Calculated properties

With DFT (r2SCAN), we obtain for Ag replacing Mo (Ag_Mo) in dimolybdenum nitride (I41/amd, no. 141) (chemical potentials bounded by the elemental phases or spontaneous vacancy formation, competing compounds not considered) (remark: not checked against measurements; the host's order may not be its lowest; the perfect host can distort, which makes this less sure; may not be converged with the cell's size) an Ag impurity formation energy in the Mo-rich limit, referenced to bulk Ag of 1.05 eV and an Ag impurity formation energy in the N-rich limit, referenced to bulk Ag of 1.03 eV. Calculations on Cu on Ta's site in TaSi2 (P6222) with RPBE on r2SCAN geometries (remark: not checked against measurements) yield a dissolution energy of Cu with elemental bulk Cu and Ta as reference states of 2.99 eV. With PBEsol on r2SCAN geometries, we obtain for Co replacing P (Co_P) in molybdenum phosphide (P-6m2, no. 187) (chemical potentials bounded by the elemental phases or spontaneous vacancy formation, competing compounds not considered) (remark: not checked against measurements) a Co impurity formation energy in the Mo-rich limit, referenced to bulk Co of 1.70 eV and a Co impurity formation energy in the P-rich limit, referenced to bulk Co of 3.23 eV. With DFT (r2SCAN), we obtain for an interstitial Co solute atom in organically modified silicate glass (SiCOH) with two methyl groups to every three Si (charge state q = +1, electron chemical potential at midgap, average over the cells' most stable sites) (remark: not checked against measurements; the glass is a bond-switching model) a solution energy with bulk cobalt as the reference state of 2.74 eV and an E_sol (ref. free Co atom) of -1.89 eV.